r2SCAN + T-matrix and Boltzmann transport run on zinc indium gallium oxide ZnInGaO4 (R3m), As_Zn, modeled as ordered, 1 x 10^20 defects per cm^3 of charge +1, ignoring phonon scattering by free carriers, mean over all directions (remark: this method missed its lab check on dopants that give free carriers; the defect's scattering is probably a little low; the real, disordered material conducts heat much less well; probably a little high, from the phonon mesh) finished: reduction of the lattice thermal conductivity at 300 K = 29 %, added thermal resistivity at 300 K = 17 m K/kW
ωB97M-V//ωB97X-D3(BJ) run on gas-phase ion-pair process e⁻ + Rh(SiH3)(CO)4 → Rh(CO)4⁺ + SiH3⁻ + e⁻ (remark: not checked against measurements) finished: thermochemical threshold energy at 0 K = 7.72 eV
RPBE//r2SCAN+rVV10 run on Ti(0001) with a terrace Cl coverage of 5.1 nm⁻², etch step *TiCl + *Cl → TiCl2(g) (the Ti is an adatom, and takes Cl from the terrace), 1.19 nm² supercell (remark: not checked against measurements; its electronic state is in doubt; r2SCAN+rVV10's magnetism here may be an artefact; the open-shell product is less sure) finished: reaction energy (to the separated products) = 3.40 eV, desorption energy of the gaseous product = 3.57 eV, desorption energy of the gaseous product (from its lowest adsorbed form found) = 3.67 eV
r2SCAN with a full core hole run on amorphous In-Ga-Zn oxide (In:Ga:Zn = 2:1:2), O atom (neighbours Zn at 2.05 Å (which has 4 O), In at 2.16 Å (5 O), In at 2.32 Å (5 O), In at 2.32 Å (5 O)), defect-free, quenched sample 1, 1 eV broadening, energy scale calibrated to ZnO's measured peak (remark: not checked against measurements; a learned potential made the glass) finished: peak cross-section of the O K-edge absorption (1st of 5 peaks) = 1.09 Mb, peak cross-section of the O K-edge absorption (2nd of 5 peaks) = 0.54 Mb, peak cross-section of the O K-edge absorption (3rd of 5 peaks) = 0.61 Mb, peak cross-section of the O K-edge absorption (4th of 5 peaks) = 0.59 Mb, peak cross-section of the O K-edge absorption (5th of 5 peaks) = 0.44 Mb
r2SCAN ΔSCF run on amorphous Ga-Zn oxide (Ga:Zn = 1:5), Ga atom (neighbours O at 1.83, 1.86, 1.86 and 1.89 Å; nearest metal Zn at 2.83 Å), defect-free, quenched sample 2 (remark: not checked against measurements; a learned potential made the glass) finished: core-level Ga 2p binding-energy shift (relative to its element's mean in the defect-free film) = 0.08 eV
ωB97M-V/SMD//B3LYP-D4 run on the second transition state in the aqueous cleavage of the Ge-Si bond of GeH-Si at a corner of a ten-atom cage cut from silicon and capped with H, as on a (111) face, with Si elsewhere (a cluster model of SiGe) by water, 3 further explicit waters, in pure water, direct path with no adduct; at this point: H transfer finished: intrinsic atomic orbital charge on the central Ge = 0.45 e, intrinsic atomic orbital charge on the leaving Si = -0.17 e
r2SCAN+rVV10 run on Si0.5Ge0.5(100)-(2×1) with H-capped dimers (one H per dimer atom) and adsorbed GaCl3, adsorbed without dissociation, 0.82/nm² (remark: one random arrangement of the alloy; at best metastable, as a reacted form is lower in r2SCAN+rVV10) finished: deformation energy of the surface = 0.14 eV, deformation energy of the adsorbate = 0.25 eV, interaction energy of the deformed adsorbate and surface = -1.16 eV, nonlocal dispersion term of the adsorption energy = -0.33 eV, zero-point energy change on adsorption = 0.02 eV, highest harmonic wavenumber of the adsorbate = 434 cm-1
r2SCAN meta-GGA run on interstitial Rh in amorphous Pd80Si20, inserted into the largest voids, then relaxed, average over sites (remark: a learned potential made the glass) finished: Bader charge of Rh (at the easiest hop's saddle) = -0.44 e, Bader volume of Rh (at the easiest hop's saddle) = 16.5 Å³, magnetic moment of Rh (at the easiest hop's saddle) = 0.0 μB, distance from Rh to its nearest atom (at the easiest hop's saddle) = 2.31 Å
r2SCAN meta-GGA run on amorphous In-Ga-Zn oxide (In:Ga:Zn = 5:1:6), O atom (neighbours Zn at 2.00 Å (which has 3 O), In at 2.09 Å (5 O), Zn at 2.17 Å (5 O), Zn at 2.19 Å (4 O); 2.9 Å from the defect) at an O vacancy (charge 0; the missing O was bonded to 2 In and 2 Zn; nearest metals In at 1.6 Å, Zn at 1.8 Å, Zn at 2.1 Å, In at 2.3 Å and Ga at 3.7 Å) (remark: not checked against measurements; a learned potential made the glass; with the core hole its sign may differ) finished: initial-state O 1s binding-energy shift (relative to its element's mean in the defect-free film) = 0.14 eV, initial-state O 1s binding-energy shift (relative to the same atom without the defect) = 0.38 eV
r2SCAN+rVV10//rev-vdW-DF2 run on reaction O2* → 2 O* on Ru/Si-terminated CsCl-type RuSi(110) (remark: the same calculation in rev-vdW-DF2 missed its lab check; it probably has a faster way to split; no saddle was found on the path) finished: energy of the proposed path's top above the adsorbed reactant = 0.00 eV, energy of the proposed path's top relative to the gas-phase reactant = -1.55 eV
LAK run on intermetallic Hf2Hg (I4/mmm), r2SCAN-relaxed structure (remark: the lattice has imaginary phonons at 295 K in one or more functionals) finished: mean Fermi velocity = 5.37 ×10⁵ m/s
rev-vdW-DF2 run on CH3NCH/C49-TiSi2(021) (Si-terminated, a < c < b) finished: shortest bond from adsorbate C to surface Si = 1.87 Å, shortest bond from adsorbate N to surface Ti = 2.19 Å, longest C-H bond length within the adsorbate = 1.11 Å, longest C-N bond length within the adsorbate = 1.46 Å